{"formula": "trigonal In2AlAs3", "sg": "P3m1", "case": "neutral As vacancy (V_As) (site 1 of 6), 48-atom host supercell", "xc": "PBE+D3(BJ)", "remark": "doubtful: the moment doesn't fit the electron count, so bands are partly filled on this k-mesh", "net spin moment of the cell [μB]": 0.778, "largest spin moment on one atom [μB]": 0.040}
{"formula": "cubic BaCl2", "sg": "Fm-3m", "case": "K substituting for Ba, 12.5% K", "xc": "WC", "remark": "doubtful", "net spin moment of the cell [μB]": 0.025, "largest spin moment on one atom [μB]": 0.002}
{"formula": "monoclinic GeSi2N4", "sg": "Pm", "case": "In incorporated on the Ge sublattice (In_Ge) (site 1 of 2), 1-in-4 replacement", "xc": "PBE", "remark": "doubtful: the moment doesn't fit the electron count, so bands are partly filled on this k-mesh", "net spin moment of the cell [μB]": 0.689, "largest spin moment on one atom [μB]": 0.172}
{"formula": "tetragonal AlBN2", "sg": "P-4m2", "case": "neutral Al vacancy (V_Al), 64-atom host supercell", "xc": "PBEsol", "net spin moment of the cell [μB]": 0.999, "largest spin moment on one atom [μB]": 0.162}
{"formula": "hexagonal WCrSe4", "sg": "P-6m2", "case": "Bi incorporated on the Se sublattice (Bi_Se) (next to 3 W), 1-in-16 replacement", "xc": "rev-vdW-DF2", "remark": "doubtful: the moment doesn't fit the electron count, so bands are partly filled on this k-mesh", "net spin moment of the cell [μB]": 0.734, "largest spin moment on one atom [μB]": 0.102}
{"formula": "zircon-type lutetium arsenate", "case": "neutral Lu vacancy (V_Lu), 48-atom host supercell", "xc": "r²SCAN", "net spin moment of the cell [μB]": 3, "largest spin moment on one atom [μB]": 0.251}
{"formula": "15R-ZnS", "sg": "R3m", "case": "Ga substituting for Zn (site 3 of 5), 5% Ga", "xc": "PBEsol", "remark": "doubtful: the moment doesn't fit the electron count, so bands are partly filled on this k-mesh", "net spin moment of the cell [μB]": 0.703, "largest spin moment on one atom [μB]": 0.189}
{"formula": "monoclinic Bi2Sb2SeTe5", "sg": "Cm", "case": "neutral Bi vacancy (V_Bi) (site 1 of 2), 30-atom host supercell", "xc": "r2SCAN+rVV10", "remark": "doubtful: the moment doesn't fit the electron count, so bands are partly filled on this k-mesh", "net spin moment of the cell [μB]": 0.656, "largest spin moment on one atom [μB]": 0.087}
{"formula": "hexagonal Sn3Si3N8", "sg": "P-6", "case": "In incorporated on the Si sublattice (In_Si), 1-in-6 replacement", "xc": "PBEsol", "remark": "doubtful", "net spin moment of the cell [μB]": 1}
{"formula": "CaCl2-type titania", "case": "N incorporated on the O sublattice (N_O), (100)-oriented, in-plane biaxial strain of -1.5%, 1 of 32 sites doped", "xc": "PBE", "net spin moment of the cell [μB]": 1, "largest spin moment on one atom [μB]": 0.545}
{"formula": "tetragonal In2PAs", "sg": "P-4m2", "case": "neutral As vacancy (V_As), 32-atom host supercell", "xc": "PBEsol", "remark": "doubtful", "net spin moment of the cell [μB]": 0.494, "largest spin moment on one atom [μB]": 0.028}
{"formula": "Mg3ZnO4", "sg": "Pm-3m", "case": "Al substituting for Zn, 1 in 4", "xc": "PW91", "remark": "doubtful", "net spin moment of the cell [μB]": 0.341, "largest spin moment on one atom [μB]": 0.041}
{"formula": "SnGe3Si2N8", "sg": "Pm", "case": "V substituting for Ge (site 1 of 3), 1 in 6", "xc": "PBE", "net spin moment of the cell [μB]": 1, "largest spin moment on one atom [μB]": 0.889}
{"formula": "rock-salt sodium bromide", "sg": "Fm-3m", "case": "Pb incorporated on the Na sublattice (Pb_Na), 1-in-16 replacement", "xc": "PBEsol", "net spin moment of the cell [μB]": 0.921, "largest spin moment on one atom [μB]": 0.241}
{"formula": "alpha-Pb3V2O8", "sg": "C2", "case": "In substituting for Pb (8-fold site), 1 in 6", "xc": "PBE", "remark": "doubtful: the moment doesn't fit the electron count, so bands are partly filled on this k-mesh", "net spin moment of the cell [μB]": 0.734, "largest spin moment on one atom [μB]": 0.403}
{"formula": "monoclinic Zr4PtPd3Si4", "sg": "Pm", "case": "vanadium incorporated on the Zr sublattice (site 2 of 4), 1-in-8 replacement", "xc": "AM05", "remark": "doubtful: the moment doesn't fit the electron count, so bands are partly filled on this k-mesh", "net spin moment of the cell [μB]": 0.763, "largest spin moment on one atom [μB]": 0.795}